Computed values

C2/c Cu6Sn5(100) on Pnma TiSi(110) by r2SCAN+rVV10 => work of separation 2.36 J m-2, shortest nearest-neighbor distance across the interface 2.31 Å, contact potential difference Φ(Cu6Sn5) − Φ(TiSi) 0.17 eV
Zr2Si/Si(001) contact, with segregated Hf by DFT (r2SCAN) => interfacial energy γ 0.42 J m-2
P63/mmc Co(0001) on F-43m SiC(110) by r2SCAN+rVV10 with HSE06 band edges (remark: this method failed a lab check: a barrier's change between two metals on one substrate) => barrier height ΦBn 0.50 eV, barrier height ΦBp 1.72 eV; vs experiment: Co on SiC (6H): Schottky barrier for electrons = 1.39 eV (300 K, n-type, linear fit in T, C-V)
AlAs0.5Sb0.5/InAs on GaSb(001) by HSE06 with spin–orbit coupling => ΔEc (InAs relative to AlAs0.5Sb0.5) -1.071 eV, ΔEv (AlAs0.5Sb0.5 relative to InAs) 0.014 eV, calculated Eg(AlAs0.5Sb0.5) 1.320 eV, calculated Eg(InAs) 0.263 eV
amorphous ZrO2 with a crystalline Hf3Ta overlayer, with 7 interfacial O atoms per nm² by DFT (r2SCAN) (remark: a learned potential made the glass) => electrode work function (WF) after interface cleavage 3.853 eV, unrelaxed W_sep 2.884 J m-2
P2_1/m Nb2Se3(10-1) on I-42d AgGaSe2(110) by r2SCAN+rVV10 (remark: this method failed a lab check: work of separation) => work of separation 0.28 J m-2
In0.625Al0.375P/Ge on Ge(110) by HSE06 with spin–orbit coupling => ΔEv (In0.625Al0.375P relative to Ge) -1.164 eV, calculated Eg(In0.625Al0.375P) 2.075 eV, calculated Eg(Ge) 0.716 eV
YAu on c-BN(110) by r2SCAN with HSE06 band edges (remark: this method failed its lab check) => barrier height ΦBn 2.63 eV, barrier height ΦBp 3.16 eV